An inhibitor layer of methanethiol (bound by MeSH → CH3S* + ½ H2) on bare Ru(0001) (1.57 nm² cell) was studied in r2SCAN+rVV10 (remark: this method missed its lab check on layers' densities and losses), where its reaction energy per added molecule (from 0 to 0.6 per nm²) equals -2.59 eV, its reaction energy per added molecule (from 0.6 to 1.3 per nm²) equals -2.50 eV, its reaction energy per added molecule (from 1.3 to 2.5 per nm²) equals -2.39 eV, its reaction energy per added molecule (from 2.5 to 3.2 per nm²) equals -2.23 eV, its reaction energy per added molecule (from 3.2 to 4.4 per nm²) equals -2.18 eV and its reaction energy per added molecule (from 4.4 to 5.1 per nm²) equals -1.67 eV.
Within rev-vdW-DF2//r2SCAN+rVV10, an inhibitor layer of aniline (bound by aniline → C6H6N* + ½ H2) on W (110), bare (1.48 nm² supercell) (remark: r2SCAN+rVV10 missed its lab check on layers' densities and losses; the full layer's count is a toss-up) is found to have a reaction energy per added molecule (from 1.3 to 2 per nm²) of -2.36 eV and a reaction energy per added molecule (from 2 to 2.7 per nm²) of -0.90 eV.
Within rev-vdW-DF2, an ordered monolayer of the thiol C18H38S (R-SH → RS* + H*, R = octadecyl, H* on a surface anion) on pristine GaN(10-10) (remark: not checked against measurements; a small difference, which magnifies errors) is found to have a reaction energy per added molecule (on going from 2.43 to 3.04 per nm², negative if favourable) of -4.6 eV and a reaction energy per added molecule (on going from 3.04 to 4.06 per nm², negative if favourable) of -4.2 eV.
An inhibitor layer of 3-hexyne (bound by hexyne → C6H9* + ½ H2) on clean TiN(100) surface (1.78 nm² supercell) was studied in r2SCAN+rVV10 (remark: this method missed its lab check on layers' densities and losses; its electronic state is in doubt), where its reaction energy per added molecule (from 0 to 0.6 per nm²) equals -0.93 eV, its reaction energy per added molecule (from 0.6 to 1.1 per nm²) equals -1.02 eV, its reaction energy per added molecule (from 1.1 to 1.7 per nm²) equals -1.08 eV, its reaction energy per added molecule (from 1.7 to 2.2 per nm²) equals -0.96 eV, its reaction energy per added molecule (from 2.2 to 2.8 per nm²) equals -0.47 eV and its reaction energy per added molecule (from 2.8 to 3.4 per nm²) equals 0.30 eV.
An inhibitor layer of butanethiol (bound by BuSH + OH* → C4H9S* + H2O) on a-WO3 surface (4.1 OH nm⁻²) representing the native oxide of tungsten (1.46 nm² supercell) was studied in HSE06-D3(BJ)//r2SCAN+rVV10 (remark: r2SCAN+rVV10 missed its lab check on layers' densities and losses; one patch of a glass that a learned potential made; the full layer is unfavourable at 200 °C and 100 Pa; this layer may not form), where its reaction energy per added molecule (from 3.4 to 4.1 per nm²) equals 0.11 eV.
An ordered monolayer of the phosphonic acid C12H27O3P (R-PO(OH)2 → RPO3H* + H*, R = dodecyl, H* on a surface anion) on bare rutile TiO2(110) was studied in BEEF-vdW on rev-vdW-DF2 geometries (remark: not checked against measurements; sensitive to the slab's thickness; a small difference, which magnifies errors; at one density or more, not every molecule is bonded to the surface; at one density or more, protons moved, so the layer isn't quite the equation's product), where its reaction energy per added molecule (on going from 3.49 to 5.23 per nm², negative if favourable) equals -0.8 eV.
Within rev-vdW-DF2//r2SCAN+rVV10, an inhibitor layer of (3-aminopropyl)triethoxysilane (bound by APTES + OH* → SiC9H22NO3* + H2O) on a-Al2O3 slab with 7.2 surface OH per nm² (1.11 nm² supercell) (remark: r2SCAN+rVV10 missed its lab check on layers' densities and losses; another form of the layer is likelier; one patch of a glass that a learned potential made; some protons have moved; the slab has a lower form) is found to have a reaction energy per added molecule (from 0 to 0.9 per nm²) of -0.71 eV and a reaction energy per added molecule (from 0.9 to 1.8 per nm²) of -0.40 eV.
An inhibitor layer of iodoethane (bound by EtI + H* → C2H5* + HI) on a-Si3N4 with 4.3 NH2/nm² and 4.3 NH/nm² (1.16 nm² supercell) was studied in HSE06-D3(BJ)//r2SCAN+rVV10 (remark: r2SCAN+rVV10 missed its lab check on layers' densities and losses; one patch of a glass that a learned potential made; the slab has a lower form; this layer may not form), where its reaction energy per added molecule (from 0 to 0.9 per nm²) equals 0.11 eV, its reaction energy per added molecule (from 0.9 to 1.7 per nm²) equals 0.16 eV, its reaction energy per added molecule (from 1.7 to 2.6 per nm²) equals 0.20 eV, its reaction energy per added molecule (from 2.6 to 3.4 per nm²) equals 0.16 eV and its reaction energy per added molecule (from 3.4 to 4.3 per nm²) equals 0.10 eV.
Within rev-vdW-DF2//r2SCAN+rVV10, an inhibitor layer of trimethylamine (bound by NMe3 → C3H8N* + ½ H2) on Cu (111), bare (1.48 nm² supercell) (remark: r2SCAN+rVV10 missed its lab check on layers' densities and losses; this layer may not form) is found to have a reaction energy per added molecule (from 0 to 0.7 per nm²) of 0.21 eV, a reaction energy per added molecule (from 0.7 to 1.3 per nm²) of 0.31 eV and a reaction energy per added molecule (from 1.3 to 2 per nm²) of 0.29 eV.
Within rev-vdW-DF2//r2SCAN+rVV10, an inhibitor layer of butanoic acid (bound by nPrCOOH → C4H7O* + O* + ½ H2) on Mo (110), bare (1.54 nm² supercell) (remark: r2SCAN+rVV10 missed its lab check on layers' densities and losses; the first product reacted further) is found to have a reaction energy per added molecule (from 0 to 0.7 per nm²) of -3.81 eV, a reaction energy per added molecule (from 0.7 to 1.3 per nm²) of -3.77 eV, a reaction energy per added molecule (from 1.3 to 2 per nm²) of -3.71 eV, a reaction energy per added molecule (from 2 to 2.6 per nm²) of -3.34 eV, a reaction energy per added molecule (from 2.6 to 3.3 per nm²) of -2.75 eV and a reaction energy per added molecule (from 3.3 to 3.9 per nm²) of -2.58 eV.
Within rev-vdW-DF2, an ordered monolayer of the phosphonic acid C11H25O4P (R-PO(OH)2 → RPO3H* + H*, R = 11-hydroxyundecyl, H* on a surface anion) on pristine Cu2O(111) (remark: not checked against measurements; a non-stoichiometric surface may be more stable; a small difference, which magnifies errors; at one density or more, not every molecule is bonded to the surface; at one density or more, protons moved, so the layer isn't quite the equation's product; at one density or more, includes a rearrangement of the surface) is found to have a reaction energy per added molecule (on going from 3.23 to 4.84 per nm², negative if favourable) of -2.7 eV.
Within rev-vdW-DF2, an ordered monolayer of the silanetriol C2H8O3Si (O-H* + R-Si(OH)3 → O-Si(OH)2R* + H2O, R = ethyl) on α-cristobalite SiO2(101) surface with 4.9 single silanol groups per nm² (remark: not checked against measurements; the silanes aren't cross-linked; a small difference, which magnifies errors) is found to have a reaction energy per added molecule (on going from 2.45 to 4.90 per nm², negative if favourable) of -0.7 eV.